crystal, symmetry, system, functional, DOS within ~0.4 eV of E_F [states/eV per atom]
LaAuGa₂, #166, "indium substituting for gallium (In_Ga), 1 in 16", vdW-DF-cx, 0.481